Within PBE0-D3(BJ)//ωB97X-D3(BJ), the encounter complex of MoCl5 and HN(CH3)2 in the gas-phase protolysis yielding Mo(N(CH3)2)Cl4 and HCl (spin multiplicity 2) (remark: not checked against measurements) is found to have a H(298 K) − ΣH(free reactants, 298 K) of -114.6 kJ/mol.

the reactant complex of the gas-phase protolysis Al(CH3CH(CH3)O)(CH3)2 + N2H4 → Al(NH2NH)(CH3)2 + CH3CH(CH3)OH (singlet state) was studied in ωB97M-V//ωB97X-D3(BJ) (remark: not checked against measurements), where its H(298 K) − ΣH(free reactants, 298 K) equals -108.2 kJ/mol.

Within PW6B95-D3(BJ)//ωB97X-D3(BJ), an intermediate in the gas-phase formation of RuHCl3 and BH2Cl from RuCl4 and BH3 via ligand exchange (spin singlet, original and newly formed bonds coexisting) (remark: not checked against measurements; a ground state's spin is unsure) is found to have a H(298 K) − ΣH(free reactants, 298 K) of -98.7 kJ/mol.

the post-reaction complex of the ligand exchange InF3 + Al(CH3)3 → In(CH3)F2 + Al(CH3)2F in the gas phase (singlet state) was studied in ωB97M-V//ωB97X-D3(BJ) (remark: not checked against measurements), where its H(298 K) − ΣH(free reactants, 298 K) equals -362.5 kJ/mol.

Within PW6B95-D3(BJ)//ωB97X-D3(BJ), the reactant complex of the gas-phase reaction Mo(MeCp)(CO)(NO) + Si(NH2)4 → MoH(NHSi(NH2)3)(MeCp)(CO)(NO) (singlet; second reactant: a molecular model of an amino group; surface modeled: silicon nitride) (remark: not checked against measurements) is found to have a H(298 K) − ΣH(free reactants, 298 K) of -152.2 kJ/mol.

the pre-reaction complex of the gas-phase oxidative addition PtCl2(CO) + HI → PtHCl2I(CO) (singlet state) was studied in r2SCAN-D4//ωB97X-D3(BJ) (remark: not checked against measurements), where its H(298 K) − ΣH(free reactants, 298 K) equals -87.1 kJ/mol.

Within PBE0-D3(BJ)//ωB97X-D3(BJ), the pre-reaction complex for the gas-phase reaction MoOF4 + SiF(OH)(OSiH3)2 → MoO(OSiF(OSiH3)2)F3 + HF (singlet; second reactant: a molecular model of a silanol beside a fluoride; surface modeled: silica) (remark: not checked against measurements) is found to have a H(298 K) − ΣH(free reactants, 298 K) of -64.3 kJ/mol.

the product complex of the gas-phase ligand exchange Sn(CH3)4 + AlH3 → SnH(CH3)3 + AlH2(CH3) (singlet) was studied in r2SCAN-D4//ωB97X-D3(BJ) (remark: not checked against measurements), where its H(298 K) − ΣH(free reactants, 298 K) equals -67.5 kJ/mol.

Within r2SCAN-D4//ωB97X-D3(BJ), the gas-phase adduct of SiHCl3 with HN(CH3)2 preceding protonolysis to SiHCl2N(CH3)2 and HCl (singlet state) (remark: not checked against measurements) is found to have a H(298 K) − ΣH(free reactants, 298 K) of -28.2 kJ/mol.

Within ωB97M-V//ωB97X-D3(BJ), the reactant complex of the gas-phase reaction Al(CH3CH(CH3)O)(CH3)2 + cyclo[NHSiH2NHSiH2] → Al(NHSiH2NHSiH2OCH(CH3)2)(CH3)2 (singlet; second reactant: a molecular model of a silazane ring of two Si; surface modeled: silicon nitride) (remark: not checked against measurements; a structure keeps a stray imaginary mode) is found to have a H(298 K) − ΣH(free reactants, 298 K) of -93.7 kJ/mol.

Within ωB97M-V//ωB97X-D3(BJ), the reactant complex of the gas-phase reaction Al(CH3CH(CH3)O)(CH3)2 + Si(NH2)4 → Al(CH3)2(NH2) + Si(NH2)3(OCH(CH3)2) (singlet; second reactant: a molecular model of an amino group; surface modeled: silicon nitride) (remark: not checked against measurements) is found to have a H(298 K) − ΣH(free reactants, 298 K) of -116.5 kJ/mol.

Within PBE0-D3(BJ)//ωB97X-D3(BJ), the product complex of the gas-phase ligand exchange Nb((CH3)3CN)(N(CH3)2)3 + AlH3 → NbH((CH3)3CN)(N(CH3)2)2 + AlH2(N(CH3)2) (singlet state) (remark: not checked against measurements) is found to have a H(298 K) − ΣH(free reactants, 298 K) of -188.2 kJ/mol.

the reactant complex of the gas-phase reaction Hf(CH3O)3Cp + SiH3NHSiH3 → Hf(N(SiH3)2)(CH3O)3 + CpH (singlet; second reactant: a molecular model of an imide bridge; surface modeled: silicon nitride) was studied in PW6B95-D3(BJ)//ωB97X-D3(BJ) (remark: not checked against measurements), where its H(298 K) − ΣH(free reactants, 298 K) equals -31.2 kJ/mol.

the reactant complex of the gas-phase oxidative addition Rh(C2H4)Cp + CH3CH2I → Rh(C2H4)(C2H5)CpI (singlet state) was studied in ωB97M-V//ωB97X-D3(BJ) (remark: not checked against measurements), where its H(298 K) − ΣH(free reactants, 298 K) equals -92.3 kJ/mol.

the reactant complex of the gas-phase protolysis Al(CH3)2Cl + N2H4 → Al(NH2NH)(CH3)Cl + CH4 (singlet) was studied in PBE0-D3(BJ)//ωB97X-D3(BJ) (remark: not checked against measurements), where its H(298 K) − ΣH(free reactants, 298 K) equals -123.3 kJ/mol.

the product complex of the gas-phase reaction Al(CH3CH(CH3)O)(CH3)2 + Si(OCH3)(OSiH3)3 → Al(OSi(OSiH3)3)(CH3)2 + CH3CH(CH3)OCH3 (singlet; second reactant: a molecular model of a methoxy group; surface modeled: silica) was studied in PW6B95-D3(BJ)//ωB97X-D3(BJ) (remark: not checked against measurements), where its H(298 K) − ΣH(free reactants, 298 K) equals -149.6 kJ/mol.